Computed values

amorphous In-Ga-O with In:Ga = 2:1, O atom (bonded to 2 In and 2 Ga; 3.65 Å from the defect) at interstitial H (charge -1; as a hydroxyl; nearest metals Ga at 2.3 Å, Ga at 2.4 Å, In at 2.6 Å, In at 2.8 Å and Ga at 3.0 Å) by DFT-r2SCAN (remark: such values missed their lab check; a learned potential made the glass; it may ionize in a larger cell; metals trap two of the electrons, and in HSE06 such forms are almost never as stable as charge +1; includes a lasting rearrangement of the glass) → C_Q(¹⁷O) -2.87 MHz, quadrupolar asymmetry 0.75
a-InGaZnO (In:Ga:Zn = 1:2:1), O atom (bonded to 1 In and 2 Ga; to 1 In, 2 Ga and 1 Zn without the defect; 2.59 Å from the defect) at an O vacancy holding two H (charge +2; as one H on metal and a hydroxyl; the missing O was bonded to 2 In, 1 Ga and 1 Zn; nearest metals Zn at 2.0 Å, In at 2.2 Å, In at 2.3 Å, Ga at 2.5 Å and In at 3.4 Å) by LAK on r2SCAN geometries (remark: such values missed their lab check; a learned potential made the glass) → C_Q(¹⁷O) 4.35 MHz
amorphous In-Zn-O with In:Zn = 2:1, O atom (bonded to 4 In; 3.21 Å from the defect) at interstitial H (charge +1; as a hydroxyl; nearest metals Zn at 2.5 Å, In at 2.6 Å, In at 2.7 Å, In at 3.1 Å and Zn at 3.1 Å) by HSE06 on r2SCAN geometries (remark: such values missed their lab check; a learned potential made the glass; includes a lasting rearrangement of the glass) → C_Q(¹⁷O) 2.22 MHz
amorphous Ga-Zn-O with Ga:Zn = 1:1, O atom (bonded to 1 Ga and 3 Zn; 3.13 Å from the defect) at an O vacancy holding one H (charge +1; as H on metal; the missing O was bonded to 1 Ga and 3 Zn; nearest metals Zn at 1.9 Å, Zn at 1.9 Å, Ga at 2.0 Å, Zn at 2.4 Å and Zn at 3.7 Å) by LAK on r2SCAN geometries (remark: such values missed their lab check; a learned potential made the glass) → C_Q(¹⁷O) 1.25 MHz
a-InGaZnO (In:Ga:Zn = 4:1:1), O atom (bonded to 3 In and 1 Zn; 3.44 Å from the defect) at an O vacancy holding two H (charge +2; as one H on metal and a hydroxyl; the missing O was bonded to 3 In; nearest metals In at 2.1 Å, In at 2.1 Å, In at 2.2 Å, In at 3.0 Å and In at 3.5 Å) by DFT-r2SCAN (remark: such values missed their lab check; a learned potential made the glass; the structure isn't a minimum in HSE06) → C_Q(¹⁷O) -3.08 MHz, quadrupolar asymmetry 0.82
a-InGaZnO (In:Ga:Zn = 3:2:1), O atom (bonded to 1 In and 2 Ga at 1.83 to 2.11 Å), pristine, quenched model 5 by DFT-r2SCAN (remark: such values missed their lab check; a learned potential made the glass) → C_Q(¹⁷O) 4.85 MHz, quadrupolar asymmetry 0.47
amorphous Ga-Zn-O with Ga:Zn = 5:1, O atom (bonded to 3 Ga at 1.89 to 1.94 Å) (the lower in coupling of 2 such), pristine, quenched model 6 by HSE06 on r2SCAN geometries (remark: such values missed their lab check; a learned potential made the glass) → C_Q(¹⁷O) 4.66 MHz
amorphous InGaZnO4 with a low mass density of 4.75 g cm⁻³, O atom (bonded to 1 In and 2 Zn; 2.72 Å from the defect) at an O vacancy with one H 4.1 Å away (charge +1; as H on metal; the missing O was bonded to 2 Ga and 1 Zn; the metals nearest to the vacant site are Zn at 2.0 Å, Ga at 2.5 Å, Ga at 3.3 Å, In at 3.6 Å and In at 3.7 Å) by LAK on r2SCAN geometries (remark: such values missed their lab check; a learned potential made the glass; includes a lasting rearrangement of the glass) → C_Q(¹⁷O) 4.88 MHz
a-InGaZnO (In:Ga:Zn = 1:1:2), O atom (bonded to 2 In and 2 Zn; 2.87 Å from the defect) at an O vacancy (charge +2; the missing O was bonded to 4 In; nearest metals In at 2.3 Å, In at 2.4 Å, In at 2.4 Å, Zn at 2.8 Å and In at 3.3 Å) by DFT-r2SCAN (remark: such values missed their lab check; a learned potential made the glass; includes a lasting rearrangement of the glass) → C_Q(¹⁷O) -2.35 MHz, quadrupolar asymmetry 0.59
amorphous In-Ga-O with In:Ga = 1:1, O atom (bonded to 2 In and 1 Ga at 1.79 to 2.17 Å), pristine, quenched model 7 by DFT-r2SCAN (remark: such values missed their lab check; a learned potential made the glass) → C_Q(¹⁷O) 5.43 MHz, quadrupolar asymmetry 0.38
amorphous Ga-Zn-O with Ga:Zn = 2:1, O atom (bonded to 3 Ga; 3.03 Å from the defect) at interstitial H (charge -1; as a hydroxyl; nearest metals Ga at 2.4 Å, Ga at 2.5 Å, Ga at 2.6 Å, Ga at 2.8 Å and Zn at 3.0 Å) by DFT-r2SCAN (remark: such values missed their lab check; a learned potential made the glass; metals trap two of the electrons; includes a lasting rearrangement of the glass) → C_Q(¹⁷O) 5.85 MHz, quadrupolar asymmetry 0.18
a-InGaZnO (In:Ga:Zn = 1:3:2), O atom (bonded to 1 Ga and 2 Zn; to 1 Ga and 3 Zn without the defect; 3.69 Å from the defect) at interstitial H (charge +1; as a hydroxyl; nearest metals Ga at 2.4 Å, In at 2.6 Å, Ga at 2.7 Å, Zn at 2.9 Å and Ga at 3.2 Å) by LAK on r2SCAN geometries (remark: such values missed their lab check; a learned potential made the glass) → C_Q(¹⁷O) 3.92 MHz